Simulation summary

[r2SCAN+rVV10] LaCl₃ (10-10), top La atom (originally bonded to 8 Cl) carrying 3 acnac (the surface has 3 Cl fewer; acnac = 4-iminopent-2-en-2-olate), 1.96 nm² cell (remark: a state may be metastable): Bader partial charge on the lanthanum atom = 2.21 e, combined Bader charge of the ligands = -1.99 e, outward relaxation of the La atom = 0.46 Å, shortest La–surface bond length = 2.99 Å, remaining surface coordination of the La atom, ligands excluded = 5